Task: estimate the r2SCAN meta-GGA result for substitutional nitrogen on the carbon site (next to 4 Si) in C5Si2Ta2Ti in P3m1 (1-in-15 replacement).
Answer: ΔE_sub -0.94 eV

Task: estimate the r2SCAN meta-GGA result for substitutional gallium on the platinum site in Mn2Ni5Pt in Pbam (1-in-4 replacement).
Answer: ΔE_sub -0.09 eV

Q: What does HSE06 hybrid DFT give for substitutional magnesium on the aluminum site (site 1 of 3) in ordered Ga0.25Al0.75Sb in Cc (1-in-12 replacement)?
A: The ΔE_sub is 0.70 eV.

Task: estimate the r2SCAN meta-GGA result for substitutional chlorine on the oxygen site (site 4 of 4) in Ba2O7Si2Zn in C2/c (1-in-14 replacement).
Answer: ΔE_sub 4.92 eV

Task: estimate the N12 result for substitutional lead on the strontium site in F4PdSr in I4/mcm (1-in-4 replacement) (remark: doubtful: it includes the strain energy of another functional's geometry).
Answer: ΔE_sub 4.56 eV

Q: What does DFT (PBEsol) give for substitutional antimony on the tellurium site (site 1 of 2) in Pb5SSe2Te2 in Fmm2 (1-in-6 replacement)?
A: The ΔE_sub is 1.09 eV.

Q: What does DFT-LDA give for Zn substituting for Co in Sc4IrCo2 in R-3m (1 in 8) (remark: doubtful: it includes the strain energy of another functional's geometry)?
A: The ΔE_sub is -0.26 eV.

Q: What does HSE06 hybrid DFT give for substitutional indium on the aluminum site in AlNb2Zr in P4/mmm (1-in-8 replacement)?
A: The ΔE_sub is 0.46 eV.

Q: What does PET-MAD-S 1.6 (machine-learned potential) give for substitutional silver on the indium site (8-fold site) in BiIn10Sn4 in I4/m (1-in-20 replacement)?
A: The ΔE_sub is 0.27 eV.

Q: What does HSE06 hybrid DFT give for substitutional iron on the tin site in Sn3Ti5 in P6_3/mcm (1-in-12 replacement)?
A: The ΔE_sub is 2.54 eV.

Task: estimate the PBEsol+D3(BJ) result for substitutional mercury on the silver site in AgF6K in R-3m (1-in-4 replacement) (remark: doubtful: it includes the strain energy of another functional's geometry).
Answer: ΔE_sub 0.87 eV

Task: estimate the PET-MAD-S 1.6 (machine-learned potential) result for As substituting for Si (site 2 of 5) in Ge6Si5C in Pm (1 in 10).
Answer: ΔE_sub 0.14 eV

Task: estimate the DFT-LDA result for Bi substituting for Se in Cu2CdSnS2Se2 in Fmm2 (1 in 8) (remark: doubtful: it includes the strain energy of another functional's geometry).
Answer: ΔE_sub 1.78 eV

Q: What does r2SCAN meta-GGA give for substitutional chromium on the iron site in Fe4PdPt in F-43m (1-in-16 replacement) (remark: doubtful)?
A: The ΔE_sub is 0.44 eV.

Q: What does HSE06 hybrid DFT give for substitutional platinum on the cadmium site in wurtz-stannite Ag2CdS4Si (1-in-4 replacement)?
A: The ΔE_sub is 2.45 eV.

Task: estimate the r2SCAN meta-GGA result for Al substituting for Fe in Nb2Fe3Co in P63/mmc (1 in 18).
Answer: ΔE_sub -0.99 eV

Task: estimate the DFT-LDA result for substitutional fluorine on the oxygen site (site 1 of 7) in Al2GeO9Ti2 in C2/m (1-in-18 replacement) (remark: doubtful: it includes the strain energy of another functional's geometry).
Answer: ΔE_sub 0.77 eV

Q: What does DFT (PBEsol) give for substitutional tin on the phosphorus site in NaCl-type indium monophosphide (1-in-27 replacement) (remark: doubtful)?
A: The ΔE_sub is 0.48 eV.

Q: What does DFT (PBEsol) give for substitutional germanium on the platinum site in L12 InPt3 in Pm-3m (1-in-24 replacement) (remark: doubtful)?
A: The ΔE_sub is -0.38 eV.

Q: What does r2SCAN meta-GGA give for substitutional tin on the zinc site in orthorhombic perovskite zinc metagermanate (1-in-8 replacement)?
A: The ΔE_sub is 3.21 eV.

Q: What does r2SCAN+SOC give for substitutional bismuth on the titanium site in titanium disilicide in P3_212 (1-in-9 replacement) (remark: doubtful: it includes the strain energy of another functional's geometry)?
A: The ΔE_sub is 5.74 eV.

Task: estimate the r2SCAN meta-GGA result for N substituting for O in Cu6InO8 in I4/mmm (1 in 16).
Answer: ΔE_sub 3.23 eV

Q: What does DFT (PBEsol) give for substitutional iodine on the selenium site (site 3 of 5) in Se5Ti3 in P-1 (1-in-20 replacement)?
A: The ΔE_sub is 0.73 eV.

Task: estimate the DFT (PBEsol) result for substitutional silver on the manganese site in Co3Fe3MnPt in P4mm (1-in-4 replacement) (remark: not the ground state).
Answer: ΔE_sub 1.07 eV